Calculated properties

| crystal | system | method | result |
|---|---|---|---|
| [Sr(C6H4O2)(H2O)6](aq) | distorted dodecahedral, singlet, ligand bound by 2 phenolic O; ligand, in any protonation state: catecholate | ωB97M-V/SMD//B3LYP-D4 with no outer waters | Sr charge in Knizia's intrinsic atomic orbital scheme 1.80 e; intrinsic atomic orbital charge on the catecholate ligand -1.65 e; average intrinsic atomic orbital (IAO) charge per coordinated water molecule -0.02 e; most positive H atomic charge (IAO) 0.427 e |
| [Sr(C4H4O6)(H2O)7](aq) | capped square antiprismatic, singlet, ligand bound by 2 carboxyl O, protonated at alcohol O ×2; ligand, in any protonation state: L-tartrate | ωB97M-V/SMD//B3LYP-D4 with no outer waters | Sr charge in Knizia's intrinsic atomic orbital scheme 1.77 e; intrinsic atomic orbital charge on the L-tartrate ligand -1.74 e; average intrinsic atomic orbital (IAO) charge per coordinated water molecule 0.00 e; most positive H atomic charge (IAO) 0.421 e |